ScNi5Ga7 [C2] was studied in HSE06 (remark: doubtful: the average over energy may be far from the value at the Fermi level itself, and can even change the other way), where its density of states within about 0.4 eV of the Fermi energy equals 0.339 states/eV per atom.

RbAlO2 [I-42d] was studied in r2SCAN, where its hole effective mass (harmonic mean over directions) equals 1.835 m_0.

Within r2SCAN+rVV10, the (010) facet of NbRu3Ni2Al4 [Amm2] (6.3 Å thick film) is found to have a density of states within about 0.2 eV of the Fermi energy of 0.625 states/eV per atom.

Within PBEsol, the (101) facet of tetragonal calcium tungsten oxide (14.2 Å thick film) is found to have an electron affinity of 2.06 eV.